Calculated properties

With B2GP-PLYP-D3(BJ)//ωB97X-D3(BJ), we obtain for the gas-phase dissociative ionization e⁻ + TiCp(NH2)3 → Ti(NH2)3⁺ + Cp + 2 e⁻ (remark: not checked against measurements) a thermochemical threshold energy at 0 K of 9.84 eV. Calculations on the gas-phase ion-pair formation e⁻ + Zr(NMe2)2(OH) → Zr(NMe2)2⁺ + OH⁻ + e⁻ with B2GP-PLYP-D3(BJ)//ωB97X-D3(BJ) (remark: not checked against measurements) yield a thermochemical threshold energy at 0 K of 9.27 eV. Calculations on gas-phase CO⁺ formation via e⁻ + FeF2(CO)4 → FeF2(CO)3 + CO⁺ + 2e⁻ with r²SCAN-D4//ωB97X-D3(BJ) (remark: not checked against measurements; a ground state's spin is unsure) yield a thermochemical threshold energy at 0 K of 15.09 eV. Calculations on the gas-phase dissociative ionization e⁻ + Hf(OEt)2 → Hf(OEt)⁺ + OEt + 2 e⁻ with CCSD(T)//ωB97X-D3(BJ) (remark: not checked against measurements; spin-contaminated; a structure keeps a stray imaginary mode) yield a thermochemical threshold energy at 0 K of 11.33 eV.